{"compound": "rhombohedral CsNbCl₆", "space_group": "R3̄", "system": "at 8 GPa", "method": "PBEsol", "static dielectric constant": 9.0}
{"compound": "SnGe3Se8", "space_group": "C2", "method": "PBEsol", "remark": "doubtful", "static dielectric constant": 12.2}
{"compound": "monoclinic Sr₄SnPbO₈", "space_group": "C2/m", "system": "on the lattice of Sr4TiSnO8", "method": "PBEsol", "static dielectric constant": 23.4}
{"compound": "Mg2PN3", "space_group": "Cmc21", "system": "-1% uniaxial strain along [001]", "method": "PBEsol", "static dielectric constant": 9.8}
{"compound": "cubic CuBC₄N₄", "space_group": "P4̄3m", "system": "+1.2% biaxial strain in the (111) plane", "method": "N12", "static dielectric constant": 3.1}
{"compound": "monoclinic LiNb₃O₈", "space_group": "Cm", "measured": "LiNb3O8 (P21/c): static permittivity 34 (ceramic, at microwave frequency)", "method": "PBEsol", "static dielectric constant": 30.5}
{"compound": "trigonal Li₂TiF₆", "space_group": "P3̄1m", "method": "PBEsol", "static dielectric constant": 11.4}
{"compound": "monoclinic Ba₃MoO₆", "space_group": "C2/m", "method": "r2SCAN", "static dielectric constant": 36.5}
{"compound": "rhombohedral Cs₂RbAlF₆", "space_group": "R3̄", "system": "on the lattice of Cs2RbRhF6", "method": "PBEsol", "static dielectric constant": 12.2}
{"compound": "SrClBr", "space_group": "R-3m", "system": "+1% biaxial strain in the (11-20) plane, other dimensions held", "method": "PBEsol", "static dielectric constant": 8.6}
{"compound": "ZnSe", "space_group": "P3m1", "system": "+1% biaxial strain in the (0001) plane", "measured": "unstrained ZnSe (F-43m): static permittivity 9.1 (unclamped)", "method": "PBEsol", "remark": "doubtful", "static dielectric constant": 10.3}
{"compound": "3C-SiC", "measured": "static permittivity 9.7 (3C, 300 K)", "method": "r2SCAN", "static dielectric constant": 9.8}